Computed values

interstitial H near the Si₄O₅N₂/Si(001) interface, depth 1.3 Å in Si (interface 1), bonded to 1 Si in charge state +1 and to 1 Si in charge state -1 / hybrid DFT (HSE06) (remark: one site in one model; includes a wider rearrangement of the stack; a lower state of another sort isn't counted; not converged with the cell's size; its depth differs with its charge; this method missed its lab check) / effective correlation energy U (charge 0) -1.49 eV
a-Al₂O₃/a-InGaZnO₄ interface with a nearby oxygen vacancy, 4-coordinated site (all Al) in amorphous Al₂O₃, 4.3 Å away from interface 1 / hybrid DFT (HSE06) (remark: one site in one model; includes a wider rearrangement of the stack; a lower structure may be missing; this method missed its lab check) / effective correlation energy U (charge +1) -0.01 eV
a-HfO₂/a-Al₂O₃ interface with a nearby oxygen vacancy, 4-coordinated site (all Hf) in amorphous HfO₂, 5.2 Å away from interface 2 / hybrid DFT (HSE06) (remark: one site in one model; a lower structure may be missing; this method missed its lab check) / effective correlation energy U (charge +1) -0.18 eV
oxygen interstitial (O_i) in amorphous In-Zn oxide with In:Zn = 5:1, at a site where it relaxes in charge state 0 to a peroxide ion, with O–In bonds of 2.11 and 2.17 Å on one O and 2.12 and 2.16 Å on the other / HSE06 (relaxed in HSE06) (remark: a learned potential made the glass; not checked against measurements, and a related check on crystals missed; one site in one model; includes a lasting rearrangement of the glass; a lower form of another sort isn't counted) / effective correlation energy U -1.67 eV
Y on Hf's site near the interface of monoclinic HfO2(001) on amorphous SiO2, site 0.9 Å inside monoclinic HfO₂, counted from interface 2, coordinated to 7 O / TASK (remark: one site in one model; the same calculation in HSE06 missed its lab check) / effective correlation energy U (charge 0) 0.19 eV
Si vacancy near the SiO₂/4H-SiC interface, with SiO₂ on both polar faces, 0.7 Å into the 4H-SiC from interface 1, the Si face, (0001), of 4H-SiC against SiO2, at a site bonded to 3 C + 1 O / HISS (remark: one site in one model; the defect moves or rebonds away from this site; includes a wider rearrangement of the stack; its rebonding leaves an atom further out short of a bond; not converged with the cell's size; a broken-symmetry spin state; the same calculation in HSE06 missed its lab check) / effective correlation energy U (charge -1) 0.15 eV
O vacancy near the interface of HfO₂/SiO₂ on the Si(110) substrate, 0.6 Å into the amorphous SiO2 from interface 2, the first interface of SiO2 with HfO2, at a site bonded to 2 Hf + 1 Si / HISS (remark: one site in one model; not converged with the cell's size; the same calculation in HSE06 missed its lab check) / effective correlation energy U (charge +1) -0.75 eV
a-InGaZnO (In:Ga:Zn = 3:1:2) with one O atom replaced by N, at an O site with original In–O bond lengths of 2.07, 2.13 and 2.15 Å / DD-PBE0 (remark: a learned potential made the glass; not checked against measurements, and a related check on crystals missed; a single hole may be bound too weakly; one site in one model; includes a lasting rearrangement of the glass) / effective correlation energy U 0.99 eV